Computed values

According to DFT-LDA, CuRuRhNiAl4 (Pmm2) has a density of states within about 0.2 eV of the Fermi energy of 0.464 states/eV per atom.